First-principles data

In6GaP7 (P1), point defect Se_P (site 2 of 4), 1 in 14 by DFT (r2SCAN) => lattice constant a 5.890 Å, lattice constant b 7.229 Å, lattice constant c 9.322 Å, mean distance from the doped site to its 4 nearest neighbours 2.699 Å, change in volume per atom 2.282 %
CuMnBiSe3 (P21/m) by hybrid DFT (HSE06) (remark: not the ground state) => lattice constant a 8.130 Å, lattice constant b 4.057 Å, lattice constant c 8.624 Å, density 6.822 g/cm³, mean distance to the nearest neighbour 2.597 Å, β of the conventional cell 105.0 °
HfTiI6 (P-31m) by r2SCAN+rVV10 => lattice constant a 7.217 Å, lattice constant c 6.526 Å
wurtzite HgS by DFT (r2SCAN) => lattice constant a 4.201 Å, lattice constant c 6.855 Å, density 7.374 g/cm³, mean distance to the nearest neighbour 2.569 Å, mean distance from Hg to its 4 nearest neighbours 2.572 Å [experimental value: HgS (trigonal, red, P3121): density 8.1 g/cm³ (293 K)]
SrB2S4 (Cc), point defect N_S (site 2 of 4), 1 in 24 by hybrid DFT (HSE06) => lattice constant a 6.495 Å, lattice constant b 15.53 Å, lattice constant c 5.870 Å, mean distance from the doped site to its 2 nearest neighbours 1.479 Å, change in volume per atom -0.755 %
Ca2CuO3 (Immm), point defect Sn_Ca, 1 in 10 by DFT (r2SCAN) => lattice constant a 3.276 Å, lattice constant b 3.795 Å, lattice constant c 12.14 Å, mean distance from the doped site to its 7 nearest neighbours 2.528 Å, change in volume per atom 1.492 %
SnS2 (I-42d), point defect Bi_Sn, 1 in 10 by DFT (r2SCAN) => lattice constant a 5.907 Å, lattice constant c 10.04 Å, mean distance from the doped site to its 4 nearest neighbours 2.603 Å, change in volume per atom 1.430 %
Nb2IrPdSi2 (Pmc21) by DFT (r2SCAN) => lattice constant a 3.781 Å, lattice constant b 7.355 Å, lattice constant c 6.432 Å